a single Cr adatom on Al(110) / transition-state theory on r2SCAN+rVV10 (remark: this method missed its lab check on barriers; the adatom is metastable, as it's lower once it enters or rearranges the surface; the prefactor is assumed, and may be tenfold off) / rate constant k_ex(25 °C) per path for exchange with a surface atom: 2.3e+07 s⁻¹ / rate constant k_ex(100 °C) per path for exchange with a surface atom: 2.5e+08 s⁻¹ / rate constant k_ex(250 °C) per path for exchange with a surface atom: 3.8e+09 s⁻¹ / rate constant k_ex(400 °C) per path for exchange with a surface atom: 1.7e+10 s⁻¹